Relaxed structures from a DFT study of interstitial Al at the Si core of the basal 30° Shockley partial in SiC (P63mc)

They can include metastable forms and reference structures, such as a clean host or a free molecule. Learned potentials proposed many of the starting structures, and made any amorphous part.

The defect in the dipole's cell (AlC448Si448, charge +1), relaxed in r2SCAN:
897
Lattice="19.1785 -20.1684 -0.681 18.2296 20.1684 0.7312 0 0 12.3107" pbc="T T T"
Si 11.867 0.265 0.043
Si 20.817 -2.198 0.123
C 15.393 -0.33 0.08
Si 27.603 0.647 0.083
C 17.267 -17.959 0.196
Si 20.834 -17.333 0.2
C 20.899 -5.352 0.239
Si 19.105 -4.729 0.225
C 19.054 -2.832 0.151
C 24.47 -2.82 0.18
Si 15.489 -2.218 0.188
C 15.549 -15.437 0.285
C 20.885 -15.443 0.252
Si 19.112 -14.809 0.262
C 19.139 -12.914 0.291
C 24.501 -12.929 0.318
Si 15.585 -12.288 0.322
Si 20.925 -12.291 0.294
C 15.592 -10.405 0.323
C 20.932 -10.399 0.304
Si 17.369 -9.772 0.301
Si 22.714 -9.765 0.327
C 17.362 -7.88 0.282
C 22.708 -7.861 0.321
Si 15.583 -7.26 0.296
Si 20.919 -7.245 0.284
C 15.563 -5.375 0.267
Si 13.782 -4.755 0.308
Si 24.485 -4.728 0.283
C 13.742 -2.862 0.272
Si 10.25 -2.317 0.335
C 13.804 -12.905 0.359
C 10.258 -10.386 0.421
C 26.289 -10.41 0.393
Si 12.038 -9.771 0.371
C 12.034 -7.89 0.353
Si 10.255 -7.281 0.413
Si 26.288 -7.239 0.417
C 10.251 -5.411 0.418
C 26.29 -5.34 0.4
Si 26.268 -2.296 0.387
Si 28.075 -9.783 0.463
C 28.075 -7.874 0.495
Si 8.481 -4.782 0.494
C 8.487 -2.904 0.535
C 31.708 -5.376 0.625
Si 29.938 -4.752 0.594
Si 8.667 0.248 0.592
C 3.223 -2.843 0.671
Si 5.001 -2.22 0.653
C 30.084 -2.849 0.756
Si 31.836 -2.209 0.757
C 5.073 -0.326 0.751
C 31.875 -0.306 0.846
Si 3.325 0.313 0.782
Si 35.425 0.32 0.846
Si 30.142 0.33 0.939
C 3.424 2.203 0.877
Si 7.049 2.786 0.941
C 8.847 2.114 0.99
C 30.19 2.228 1.021
Si 33.739 2.844 0.963
C 7.089 4.684 0.999
Si 5.302 5.336 0.968
Si 7.112 7.855 1.046
Si 28.485 2.999 1.145
Si 10.697 5.293 1.124
Si 32.017 5.374 1.065
C 10.691 7.207 1.129
C 28.49 4.841 1.155
Si 26.706 5.435 1.225
C 26.708 7.306 1.22
Si 12.474 7.844 1.211
Si 28.488 7.913 1.163
C 12.471 9.743 1.225
Si 24.926 10.407 1.221
C 24.931 12.285 1.219
C 25.007 2.238 1.276
Si 23.22 2.866 1.345
C 12.496 4.681 1.258
C 23.184 4.753 1.304
Si 16.074 5.349 1.324
Si 21.401 5.376 1.33
C 16.053 7.244 1.283
C 21.384 7.267 1.302
Si 17.827 7.876 1.302
Si 23.152 7.905 1.275
C 17.821 9.764 1.293
C 23.15 9.782 1.26
Si 14.256 10.379 1.268
Si 19.598 10.401 1.29
C 14.268 12.278 1.292
C 19.609 12.293 1.3
Si 12.492 12.899 1.264
Si 17.834 12.913 1.313
Si 23.161 12.913 1.268
C 17.862 14.803 1.348
C 23.177 14.794 1.301
Si 21.415 15.433 1.34
Si 25.085 0.336 1.396
C 14.338 2.189 1.416
C 19.702 2.218 1.41
Si 12.521 2.784 1.351
Si 17.912 2.839 1.415
C 17.863 4.727 1.35
Si 16.094 15.433 1.353
C 16.145 17.33 1.418
Si 17.933 17.962 1.427
C 23.358 -0.306 1.486
Si 19.8 0.323 1.516
C 18.004 19.858 1.502
C 18.056 -0.321 1.562
Si 14.448 0.298 1.593
C 19.929 -17.96 1.725
Si 18.166 -17.329 1.744
C 16.393 -2.846 1.725
C 21.738 -2.824 1.683
Si 18.147 -2.209 1.676
Si 23.508 -2.194 1.679
C 12.661 -0.352 1.69
C 18.213 -15.441 1.795
Si 16.445 -14.806 1.824
Si 21.791 -14.816 1.8
C 21.817 -12.918 1.831
Si 18.251 -12.291 1.835
C 18.259 -10.403 1.839
Si 20.039 -9.769 1.839
C 14.695 -7.88 1.844
C 20.031 -7.872 1.824
Si 18.248 -7.253 1.814
C 18.226 -5.365 1.775
C 23.585 -5.342 1.824
Si 16.441 -4.739 1.788
Si 21.784 -4.723 1.772
Si 12.827 -2.233 1.803
C 16.469 -12.915 1.853
Si 12.925 -12.271 1.908
Si 23.605 -12.298 1.854
C 12.929 -10.396 1.902
C 23.608 -10.401 1.874
Si 14.704 -9.77 1.864
Si 25.393 -9.773 1.926
C 25.387 -7.865 1.94
Si 12.915 -7.264 1.879
Si 23.599 -7.241 1.869
C 12.895 -5.378 1.863
Si 11.115 -4.756 1.941
Si 27.207 -4.696 1.95
C 11.067 -2.831 1.948
Si 9.365 -9.768 1.969
C 9.364 -7.894 1.958
Si 7.591 -7.271 2.018
C 7.6 -5.397 2.043
C 27.234 -2.757 1.959
Si 28.974 -7.249 2.053
C 28.991 -5.341 2.085
Si 5.841 -4.747 2.106
Si 7.666 -2.257 2.117
Si 32.608 -4.736 2.188
C 5.878 -2.854 2.166
Si 2.353 -2.208 2.222
Si 29.083 -2.189 2.22
C 7.826 -0.366 2.196
C 32.686 -2.835 2.282
Si 34.465 -2.206 2.297
C 2.42 -0.313 2.299
Si 0.669 0.319 2.323
Si 6.025 0.288 2.279
C 34.523 -0.308 2.376
Si 32.769 0.33 2.417
Si 27.634 0.553 2.402
C 6.124 2.175 2.447
Si 4.343 2.819 2.433
C 29.267 -0.306 2.47
C 32.842 2.217 2.499
C 4.393 4.712 2.491
Si 9.779 2.726 2.62
Si 31.093 2.859 2.568
C 9.79 4.643 2.628
C 31.121 4.747 2.608
Si 8 5.306 2.563
C 8.008 7.218 2.59
C 27.619 2.377 2.7
Si 29.373 5.432 2.686
C 29.377 7.303 2.694
Si 9.794 7.841 2.659
C 9.79 9.746 2.691
Si 25.846 2.926 2.797
C 25.825 4.796 2.776
Si 13.393 5.326 2.799
Si 24.05 5.406 2.828
C 13.376 7.226 2.764
C 18.721 7.256 2.846
C 24.043 7.288 2.81
Si 15.155 7.862 2.812
Si 20.492 7.888 2.839
Si 25.816 7.915 2.765
C 15.148 9.754 2.812
C 20.487 9.773 2.826
C 25.815 9.785 2.751
Si 11.574 10.38 2.755
Si 16.929 10.391 2.831
Si 22.262 10.408 2.804
C 11.579 12.287 2.787
C 16.941 12.287 2.848
C 22.271 12.294 2.809
Si 15.164 12.907 2.841
Si 20.5 12.917 2.84
C 11.605 2.134 2.893
C 22.354 2.231 2.9
Si 15.235 2.823 2.942
Si 20.57 2.851 2.932
C 15.189 4.712 2.863
C 20.525 4.738 2.88
Si 18.741 5.363 2.881
C 15.197 14.8 2.879
C 20.522 14.803 2.874
Si 18.757 15.435 2.896
C 26.046 -0.257 2.962
Si 22.443 0.337 3.014
C 17.033 2.206 2.963
C 18.802 17.33 2.956
C 15.4 -0.334 3.122
C 20.699 -0.31 3.068
Si 17.142 0.311 3.075
C 19.049 -2.833 3.228
Si 20.811 -2.199 3.198
C 17.267 -17.958 3.275
Si 20.836 -17.333 3.276
C 20.886 -15.443 3.33
Si 19.112 -14.81 3.339
C 15.563 -5.376 3.341
C 20.896 -5.355 3.317
Si 19.103 -4.73 3.302
C 13.741 -2.867 3.328
C 24.45 -2.792 3.261
Si 15.488 -2.222 3.25
Si 26.236 -2.127 3.347
Si 11.79 0.254 3.291
C 15.55 -15.436 3.363
C 13.804 -12.905 3.437
C 19.139 -12.915 3.369
C 24.498 -12.926 3.396
Si 15.585 -12.288 3.399
Si 20.924 -12.292 3.371
C 15.592 -10.405 3.397
C 20.931 -10.4 3.382
Si 12.039 -9.77 3.447
Si 17.369 -9.773 3.378
Si 22.713 -9.768 3.406
C 12.035 -7.89 3.43
C 17.362 -7.88 3.358
C 22.704 -7.867 3.401
Si 15.583 -7.261 3.373
Si 20.917 -7.247 3.362
Si 13.783 -4.757 3.38
Si 24.482 -4.702 3.363
C 10.258 -10.383 3.499
C 26.289 -10.411 3.473
Si 28.072 -9.78 3.54
Si 10.255 -7.283 3.482
Si 26.285 -7.23 3.489
C 10.25 -5.413 3.489
C 26.284 -5.318 3.466
C 28.069 -7.867 3.572
Si 8.478 -4.788 3.583
C 8.475 -2.915 3.646
Si 10.229 -2.315 3.596
C 31.684 -5.357 3.697
Si 29.908 -4.715 3.66
C 3.224 -2.843 3.743
Si 5.003 -2.219 3.722
C 29.958 -2.814 3.753
Si 31.771 -2.196 3.81
C 5.083 -0.325 3.795
Si 3.33 0.313 3.839
Si 8.593 0.263 3.841
C 31.863 -0.297 3.946
Si 35.425 0.321 3.927
Si 30.113 0.352 4.019
C 3.426 2.202 3.952
Si 7.035 2.802 4.026
Si 33.74 2.846 4.044
Si 5.299 5.341 4.046
C 8.811 2.138 4.086
C 30.201 2.239 4.109
C 7.081 4.694 4.079
Si 32.018 5.374 4.144
Si 7.111 7.854 4.125
C 10.217 -0.506 4.158
Si 28.477 2.948 4.221
C 28.486 4.816 4.231
Si 10.699 5.293 4.199
C 10.691 7.207 4.206
Si 28.488 7.918 4.241
C 12.502 4.686 4.329
Si 26.711 5.434 4.296
C 26.71 7.307 4.294
Si 12.474 7.846 4.288
C 12.468 9.747 4.303
C 23.15 9.783 4.336
Si 14.252 10.384 4.345
Si 24.927 10.408 4.298
C 24.931 12.287 4.296
Si 12.48 12.913 4.34
Si 23.161 12.914 4.343
C 24.988 2.275 4.352
Si 12.535 2.794 4.422
Si 23.211 2.879 4.418
C 17.861 4.726 4.427
C 23.177 4.763 4.38
Si 16.072 5.348 4.401
Si 21.397 5.381 4.406
C 16.052 7.244 4.362
C 21.382 7.271 4.379
Si 17.826 7.876 4.379
Si 23.151 7.906 4.351
C 17.82 9.765 4.371
Si 19.598 10.401 4.368
C 14.26 12.286 4.369
C 19.609 12.293 4.378
Si 17.834 12.913 4.391
C 17.863 14.803 4.427
C 23.178 14.795 4.374
Si 16.096 15.434 4.433
Si 21.415 15.433 4.416
Si 25.089 0.387 4.459
C 14.355 2.19 4.488
C 19.696 2.219 4.485
Si 17.907 2.837 4.491
C 16.153 17.33 4.504
Si 17.937 17.963 4.51
C 18.034 -0.319 4.638
C 23.349 -0.283 4.556
Si 19.784 0.324 4.589
C 18.004 19.859 4.583
Si 23.49 -2.172 4.745
C 12.846 -0.367 4.746
Si 14.534 0.297 4.655
C 19.932 -17.96 4.803
Si 18.167 -17.33 4.822
Si 21.78 -4.719 4.848
C 16.378 -2.843 4.802
C 21.725 -2.819 4.757
Si 18.133 -2.209 4.751
C 18.213 -15.441 4.874
Si 16.445 -14.806 4.903
Si 21.788 -14.812 4.879
C 16.468 -12.913 4.931
C 21.816 -12.915 4.909
Si 18.251 -12.29 4.913
Si 23.605 -12.297 4.933
C 18.258 -10.403 4.917
Si 14.709 -9.775 4.942
Si 20.038 -9.77 4.917
C 14.707 -7.893 4.921
C 20.029 -7.873 4.902
Si 18.245 -7.254 4.892
Si 23.596 -7.237 4.943
C 12.929 -5.417 4.941
C 18.221 -5.365 4.852
C 23.58 -5.338 4.896
Si 16.434 -4.738 4.865
C 27.2 -2.73 4.919
Si 12.873 -2.26 4.877
Si 12.925 -12.27 4.986
C 12.93 -10.395 4.98
C 23.609 -10.4 4.952
Si 9.367 -9.763 5.047
Si 25.393 -9.768 5.002
C 9.367 -7.886 5.036
C 25.386 -7.856 5.014
Si 12.932 -7.284 4.957
Si 11.155 -4.835 5.015
Si 27.188 -4.667 5.01
C 11.168 -3.007 5.018
Si 7.59 -7.273 5.098
Si 28.967 -7.235 5.13
C 7.593 -5.402 5.124
C 28.975 -5.326 5.156
Si 5.832 -4.753 5.184
C 5.846 -2.868 5.245
Si 7.604 -2.249 5.199
Si 32.593 -4.73 5.259
C 32.646 -2.832 5.337
Si 2.362 -2.208 5.301
Si 29.024 -2.158 5.263
C 7.614 -0.357 5.296
Si 34.445 -2.205 5.364
C 2.439 -0.312 5.375
Si 0.677 0.318 5.401
Si 5.929 0.304 5.371
C 29.158 -0.265 5.519
C 34.525 -0.308 5.453
Si 32.774 0.329 5.486
C 6.1 2.189 5.528
Si 4.333 2.831 5.514
C 32.844 2.218 5.579
Si 31.095 2.863 5.642
C 4.386 4.72 5.569
Si 8.002 5.307 5.64
Si 9.798 2.739 5.687
C 9.796 4.651 5.705
C 31.122 4.75 5.688
C 8.008 7.219 5.669
Si 9.794 7.843 5.737
C 27.581 2.393 5.757
C 25.82 4.827 5.848
Si 29.372 5.434 5.752
C 13.374 7.226 5.843
C 29.377 7.305 5.768
Si 25.816 7.917 5.841
C 9.789 9.75 5.768
C 25.817 9.788 5.828
Si 11.572 10.386 5.832
C 10.244 -0.515 5.897
Si 25.824 2.97 5.853
C 15.187 4.712 5.944
Si 13.391 5.323 5.88
Si 24.043 5.42 5.903
C 18.719 7.258 5.923
C 24.039 7.298 5.886
Si 15.154 7.863 5.89
Si 20.49 7.892 5.916
C 15.146 9.756 5.889
C 20.487 9.776 5.903
Si 16.928 10.393 5.908
Si 22.263 10.409 5.882
C 11.573 12.296 5.863
C 16.937 12.29 5.925
C 22.272 12.296 5.886
Si 15.159 12.911 5.918
Si 20.5 12.918 5.917
C 25.933 -0.258 6
C 11.637 2.153 5.953
C 17.032 2.207 6.045
C 22.341 2.243 5.974
Si 15.232 2.822 6.024
Si 20.562 2.857 6.007
C 20.521 4.744 5.956
Si 18.739 5.365 5.958
C 15.187 14.804 5.954
C 20.525 14.804 5.952
Si 18.759 15.436 5.974
C 18.808 17.331 6.036
C 20.685 -0.308 6.139
Si 22.422 0.35 6.074
Si 27.58 0.571 6.088
C 15.393 -0.33 6.234
Si 11.868 0.265 6.198
Si 17.14 0.312 6.174
C 19.035 -2.834 6.299
C 24.418 -2.794 6.322
Si 15.489 -2.219 6.342
Si 20.79 -2.197 6.265
Si 26.194 -2.128 6.332
C 17.267 -17.958 6.353
Si 20.835 -17.332 6.356
C 15.549 -15.437 6.442
C 20.885 -15.442 6.408
Si 19.112 -14.809 6.418
C 19.139 -12.914 6.447
Si 20.925 -12.291 6.449
C 17.362 -7.879 6.438
Si 20.917 -7.246 6.439
C 15.563 -5.375 6.423
C 20.893 -5.354 6.393
Si 19.1 -4.729 6.378
Si 24.468 -4.7 6.435
C 13.741 -2.862 6.427
C 13.803 -12.905 6.516
C 24.501 -12.928 6.474
Si 15.584 -12.288 6.479
C 15.592 -10.404 6.478
C 20.931 -10.399 6.46
C 26.288 -10.406 6.55
Si 12.038 -9.77 6.527
Si 17.369 -9.772 6.457
Si 22.713 -9.765 6.483
C 12.035 -7.89 6.508
C 22.705 -7.864 6.478
Si 15.583 -7.26 6.451
C 26.275 -5.304 6.536
Si 13.782 -4.755 6.463
Si 10.25 -2.317 6.49
C 10.258 -10.384 6.577
Si 28.071 -9.774 6.617
C 28.066 -7.86 6.648
Si 10.255 -7.281 6.569
Si 26.282 -7.217 6.563
C 10.251 -5.411 6.574
Si 8.481 -4.782 6.65
Si 29.898 -4.707 6.725
C 8.488 -2.904 6.691
Si 8.667 0.248 6.747
C 31.677 -5.354 6.772
C 3.225 -2.843 6.827
C 29.937 -2.805 6.804
Si 5.002 -2.22 6.809
Si 31.756 -2.199 6.875
C 5.074 -0.326 6.907
Si 3.326 0.313 6.937
C 31.866 -0.301 7.009
Si 35.423 0.32 7.003
C 3.424 2.203 7.033
Si 30.127 0.338 7.071
C 8.847 2.114 7.145
Si 7.049 2.787 7.096
Si 33.739 2.844 7.121
Si 5.302 5.337 7.124
C 30.187 2.237 7.181
C 7.089 4.684 7.155
Si 32.016 5.374 7.222
Si 7.112 7.857 7.202
Si 28.475 2.995 7.276
C 28.487 4.842 7.303
Si 10.697 5.294 7.28
C 10.691 7.209 7.285
Si 28.488 7.915 7.318
C 24.961 2.334 7.399
C 12.496 4.681 7.413
Si 26.706 5.441 7.374
C 16.052 7.245 7.438
C 26.707 7.311 7.374
Si 12.473 7.849 7.365
Si 23.149 7.909 7.429
C 12.467 9.75 7.379
C 17.82 9.766 7.448
C 23.15 9.784 7.415
Si 14.251 10.386 7.422
Si 19.598 10.403 7.445
Si 24.927 10.407 7.376
C 14.257 12.288 7.446
C 24.931 12.286 7.375
Si 12.476 12.917 7.418
Si 23.161 12.913 7.423
Si 24.996 0.465 7.473
Si 12.522 2.784 7.506
Si 23.193 2.907 7.487
C 17.862 4.728 7.505
C 23.165 4.783 7.457
Si 16.073 5.35 7.479
Si 21.39 5.391 7.483
C 21.378 7.277 7.456
Si 17.826 7.878 7.456
C 19.608 12.295 7.455
Si 17.833 12.914 7.468
C 17.86 14.804 7.502
C 23.178 14.794 7.457
Si 16.091 15.435 7.507
Si 21.415 15.433 7.496
C 23.307 -0.276 7.63
C 14.339 2.189 7.571
C 19.7 2.221 7.565
Si 17.911 2.84 7.57
C 16.141 17.332 7.573
Si 17.931 17.963 7.583
C 18.053 -0.32 7.718
Si 14.45 0.298 7.749
Si 19.794 0.326 7.67
C 18.003 19.859 7.659
C 21.69 -2.818 7.821
Si 18.144 -2.209 7.832
Si 23.437 -2.17 7.789
C 12.662 -0.351 7.845
C 19.929 -17.959 7.881
Si 18.166 -17.329 7.899
C 18.225 -5.364 7.932
Si 16.44 -4.739 7.944
Si 21.775 -4.716 7.924
C 16.391 -2.846 7.882
C 27.187 -2.726 7.908
C 18.213 -15.44 7.951
Si 16.446 -14.806 7.98
Si 21.792 -14.815 7.956
C 16.469 -12.914 8.009
C 21.818 -12.916 7.986
Si 18.251 -12.29 7.99
Si 23.607 -12.295 8.01
C 18.259 -10.402 7.995
C 23.61 -10.396 8.029
Si 14.703 -9.77 8.02
Si 20.039 -9.768 7.995
C 14.696 -7.88 7.999
C 20.031 -7.871 7.981
Si 12.915 -7.264 8.035
Si 18.247 -7.252 7.97
Si 23.597 -7.232 8.02
C 12.895 -5.378 8.019
C 23.579 -5.336 7.975
Si 12.828 -2.233 7.959
Si 12.924 -12.272 8.064
C 12.928 -10.396 8.058
Si 9.365 -9.768 8.124
Si 25.395 -9.761 8.08
C 9.364 -7.894 8.113
C 25.39 -7.845 8.093
Si 11.115 -4.756 8.096
Si 27.179 -4.649 8.083
C 11.068 -2.831 8.104
Si 7.591 -7.271 8.174
Si 28.965 -7.23 8.205
C 7.6 -5.397 8.199
C 28.972 -5.317 8.228
Si 5.842 -4.747 8.261
Si 32.593 -4.733 8.333
C 5.878 -2.854 8.321
Si 7.667 -2.257 8.273
Si 29.024 -2.184 8.34
C 32.643 -2.832 8.405
Si 2.353 -2.208 8.377
Si 34.442 -2.205 8.437
C 7.826 -0.366 8.351
Si 6.026 0.288 8.435
Si 27.599 0.606 8.423
C 2.42 -0.313 8.454
C 34.518 -0.309 8.531
Si 0.668 0.319 8.478
C 29.22 -0.303 8.629
Si 32.762 0.326 8.566
C 6.124 2.175 8.603
Si 4.343 2.82 8.589
C 4.393 4.713 8.646
C 32.838 2.215 8.655
Si 31.087 2.857 8.72
Si 8 5.307 8.718
C 8.008 7.219 8.746
C 27.601 2.399 8.834
Si 9.779 2.726 8.775
C 9.79 4.644 8.783
C 31.118 4.745 8.767
Si 29.368 5.428 8.837
C 29.375 7.301 8.85
Si 9.793 7.845 8.814
C 9.788 9.752 8.844
Si 25.828 2.951 8.931
C 25.819 4.815 8.929
C 13.376 7.227 8.918
Si 25.815 7.916 8.921
C 25.816 9.785 8.907
Si 11.571 10.386 8.91
C 11.572 12.297 8.941
C 25.928 -0.076 8.982
C 11.606 2.134 9.049
C 15.189 4.712 9.019
C 20.521 4.744 9.035
Si 13.394 5.326 8.954
Si 18.738 5.365 9.037
Si 24.043 5.418 8.981
C 18.719 7.258 9.001
C 24.04 7.296 8.965
Si 15.155 7.863 8.966
Si 20.489 7.893 8.995
C 15.147 9.756 8.965
C 20.486 9.776 8.982
Si 16.928 10.393 8.985
Si 22.262 10.409 8.96
C 16.938 12.29 9.001
C 22.271 12.295 8.964
Si 15.16 12.91 8.994
Si 20.499 12.917 8.995
C 15.187 14.804 9.03
C 20.522 14.803 9.029
Si 25.992 -1.972 9.103
C 17.035 2.207 9.12
C 22.351 2.247 9.057
Si 15.236 2.824 9.099
Si 20.566 2.858 9.089
Si 18.756 15.436 9.05
C 18.801 17.33 9.111
C 20.692 -0.305 9.23
Si 17.145 0.312 9.233
Si 22.427 0.353 9.163
C 24.345 -2.788 9.346
C 15.402 -0.334 9.28
C 17.266 -17.959 9.429
Si 20.836 -17.333 9.431
C 19.048 -2.831 9.389
Si 15.49 -2.222 9.408
Si 20.808 -2.194 9.357
Si 11.79 0.254 9.447
C 15.549 -15.437 9.518
C 20.886 -15.443 9.485
Si 19.113 -14.809 9.495
C 19.14 -12.914 9.524
Si 20.925 -12.29 9.526
C 20.932 -10.398 9.537
Si 17.369 -9.772 9.534
C 17.362 -7.879 9.514
Si 15.583 -7.26 9.529
Si 20.918 -7.243 9.518
C 15.564 -5.375 9.498
C 20.897 -5.349 9.475
Si 13.783 -4.757 9.536
Si 19.103 -4.727 9.46
Si 24.479 -4.688 9.507
C 13.743 -2.866 9.484
C 13.804 -12.906 9.593
C 24.499 -12.925 9.551
Si 15.585 -12.288 9.554
C 15.592 -10.404 9.553
C 26.289 -10.407 9.626
Si 12.038 -9.771 9.603
Si 22.714 -9.765 9.561
C 12.035 -7.891 9.585
C 22.706 -7.862 9.555
Si 10.255 -7.283 9.637
Si 26.289 -7.204 9.645
C 10.25 -5.414 9.644
C 26.293 -5.27 9.63
C 10.257 -10.385 9.655
Si 28.072 -9.774 9.694
C 28.07 -7.86 9.727
Si 8.478 -4.788 9.738
C 31.691 -5.365 9.849
Si 29.91 -4.739 9.803
C 8.475 -2.915 9.801
Si 10.229 -2.315 9.751
C 3.224 -2.843 9.898
C 29.962 -2.836 9.897
Si 5.003 -2.22 9.877
C 5.082 -0.325 9.95
Si 31.773 -2.203 9.952
Si 3.33 0.313 9.994
Si 8.593 0.263 9.996
C 31.852 -0.304 10.099
Si 35.424 0.32 10.079
C 3.426 2.202 10.107
Si 30.101 0.337 10.154
C 8.811 2.138 10.242
Si 7.035 2.802 10.181
Si 33.738 2.845 10.196
C 7.081 4.694 10.234
Si 5.299 5.342 10.202
C 10.217 -0.506 10.313
C 30.189 2.224 10.265
Si 32.017 5.373 10.298
Si 7.111 7.856 10.279
Si 28.47 2.942 10.36
C 28.481 4.809 10.386
Si 10.699 5.294 10.354
C 10.691 7.208 10.36
Si 12.475 7.846 10.441
Si 28.486 7.915 10.397
C 24.984 2.307 10.511
C 12.502 4.686 10.484
C 23.174 4.772 10.537
Si 26.707 5.43 10.454
C 16.052 7.243 10.516
C 21.381 7.274 10.534
C 26.708 7.304 10.453
Si 17.826 7.877 10.535
Si 23.15 7.907 10.508
C 12.47 9.745 10.454
C 17.82 9.765 10.525
C 23.15 9.784 10.493
Si 14.254 10.382 10.499
Si 19.598 10.402 10.524
Si 24.927 10.408 10.454
C 14.263 12.283 10.523
C 19.608 12.294 10.534
C 24.931 12.287 10.451
Si 12.484 12.907 10.495
Si 17.834 12.913 10.546
Si 23.161 12.914 10.499
C 23.178 14.795 10.529
Si 25.049 0.44 10.573
C 14.355 2.191 10.643
C 19.7 2.219 10.645
Si 12.535 2.794 10.578
Si 17.909 2.838 10.649
Si 23.204 2.894 10.576
C 17.862 4.726 10.584
Si 16.073 5.348 10.557
Si 21.395 5.386 10.562
C 17.86 14.803 10.58
Si 16.091 15.433 10.584
Si 21.415 15.433 10.571
C 16.142 17.33 10.647
C 23.355 -0.279 10.715
Si 17.931 17.962 10.66
C 18.003 19.858 10.737
Al 27.272 -1.166 10.751
C 18.039 -0.318 10.8
Si 14.534 0.297 10.811
Si 19.79 0.325 10.753
C 21.743 -2.812 10.92
Si 18.14 -2.207 10.913
Si 23.517 -2.17 10.899
C 12.846 -0.367 10.902
C 19.932 -17.961 10.958
Si 18.167 -17.33 10.976
C 18.213 -15.441 11.028
Si 21.789 -14.812 11.034
Si 18.246 -7.252 11.048
C 18.223 -5.363 11.01
C 23.586 -5.331 11.049
Si 16.436 -4.737 11.022
Si 21.786 -4.714 11.005
C 16.382 -2.842 10.961
Si 12.873 -2.26 11.033
Si 16.446 -14.806 11.057
C 16.469 -12.913 11.086
C 21.816 -12.914 11.064
Si 12.924 -12.271 11.141
Si 18.251 -12.29 11.068
Si 23.606 -12.296 11.088
C 12.929 -10.396 11.135
C 18.259 -10.402 11.072
C 23.61 -10.398 11.107
Si 14.708 -9.776 11.097
Si 20.038 -9.768 11.072
C 14.706 -7.893 11.077
C 20.03 -7.871 11.058
Si 12.931 -7.284 11.113
Si 23.6 -7.234 11.096
C 12.929 -5.417 11.096
Si 9.366 -9.764 11.202
Si 25.395 -9.765 11.155
C 9.367 -7.887 11.192
C 25.391 -7.851 11.167
Si 11.155 -4.835 11.17
Si 27.256 -4.707 11.216
C 11.168 -3.007 11.173
Si 7.59 -7.273 11.253
Si 28.99 -7.262 11.286
C 7.592 -5.402 11.279
C 29.027 -5.378 11.317
Si 5.832 -4.753 11.339
Si 32.601 -4.739 11.413
C 5.845 -2.868 11.4
Si 7.603 -2.249 11.354
C 27.507 -2.93 11.518
C 32.656 -2.838 11.488
Si 2.36 -2.208 11.454
Si 34.452 -2.207 11.514
C 7.614 -0.357 11.451
C 2.438 -0.313 11.53
Si 5.929 0.304 11.526
Si 29.228 -2.345 11.557
C 29.105 -0.336 11.648
C 34.526 -0.31 11.606
Si 0.677 0.318 11.555
Si 32.776 0.327 11.634
C 6.1 2.189 11.683
C 32.842 2.215 11.731
Si 4.333 2.831 11.669
C 4.386 4.72 11.724
Si 9.798 2.739 11.842
Si 31.093 2.859 11.791
C 31.12 4.745 11.842
Si 8.002 5.307 11.795
C 8.008 7.219 11.823
C 27.594 2.404 11.924
C 9.796 4.651 11.859
Si 29.371 5.429 11.906
C 29.376 7.3 11.924
Si 9.794 7.842 11.891
C 9.791 9.748 11.921
Si 25.828 2.953 12.028
C 25.82 4.811 12.015
Si 13.391 5.322 12.035
C 13.375 7.225 11.997
C 24.041 7.293 12.043
Si 15.154 7.861 12.044
Si 25.816 7.915 11.998
C 15.148 9.753 12.043
C 25.817 9.786 11.984
Si 11.579 10.375 11.988
Si 22.263 10.409 12.038
C 11.59 12.275 12.02
C 22.272 12.296 12.042
C 10.243 -0.515 12.052
C 26.014 -0.311 12.109
C 11.636 2.153 12.108
C 22.357 2.235 12.137
C 15.188 4.711 12.1
C 20.526 4.74 12.113
Si 18.742 5.363 12.114
Si 24.045 5.414 12.061
C 18.721 7.256 12.079
Si 20.492 7.889 12.073
C 20.487 9.774 12.06
Si 16.929 10.391 12.063
C 16.94 12.287 12.08
Si 15.163 12.906 12.072
Si 20.5 12.917 12.073
C 15.193 14.8 12.109
C 20.524 14.804 12.107
Si 18.757 15.436 12.128
Si 22.447 0.342 12.243
C 17.032 2.207 12.201
Si 15.232 2.822 12.179
Si 20.57 2.853 12.168
C 18.804 17.331 12.188
C 20.706 -0.309 12.304
Si 17.14 0.313 12.331
